First-principles data

formula & case & functional & In(central)–P(leaving) Wiberg index & net atomic charge of the indium centre from intrinsic atomic orbitals [e] & IAO partial charge of the leaving phosphorus atom [e] \\
\hline
third transition state in the aqueous cleavage of the In-P bond of In(OH)2(H2O)-PH2 (a cluster model of InP) by acetic acid & 3 further explicit waters, etchant at 1 mol/L, a path on which the metal first binds the new group; at this point: H transfer & ωB97M-V/SMD//B3LYP-D4 & 0.67 & 1.37 & -0.09 \\
second transition state for In–P bond cleavage in In(OH)$_2$(H$_2$O)-PH$_2$ (InP cluster model) by HBr in aqueous solution & 3 further explicit waters, etchant at 1 mol/L, its parts already together, a path on which the metal first binds the new group; at this point: 3 H transfers & ωB97M-V/SMD//B3LYP-D4 & 0.72 & 1.24 & -0.02 \\